DFT results

r²SCAN run on InGaZnO₄ (amorphous), In atom (bonded to 5 O; 3.64 Å from the defect) at interstitial H (charge -1; as a hydroxyl; nearest metals In at 2.5 Å, Ga at 2.6 Å, Ga at 2.7 Å, In at 2.8 Å and Ga at 2.9 Å) (remark: such values missed their lab check, which had only other elements; a learned potential made the glass; metals trap two of the electrons, and in HSE06 such forms are almost never as stable as charge +1) finished: quadrupole coupling C_Q of ¹¹⁵In = 128 MHz, field-gradient asymmetry η = 0.65